Simulation summary

CsKNbSe$_2$S in #12 was studied in r2SCAN+rVV10 shifted to the HSE06 gap, where its refractive index n$_b$ at 589 nm equals 2.16, its refractive index (589 nm, 25° from c) equals 2.38 and its real part of the refractive index at 589 nm with the electric field 14° off the a axis equals 2.42.
Within DFT-r2SCAN, CaNi2Si in R-3m is found to have a ΔE$_f$ of -0.54 eV atom⁻¹.
Within DFT-HSE06, PtInTe in #29 is found to have a calculated bandgap energy of 0.00 eV.
Within DFT-HSE06, Fr$_2$MnCl$_5$ in #107 is found to have a magnitude of the largest Mn magnetic moment within atomic spheres of 3.69 μB.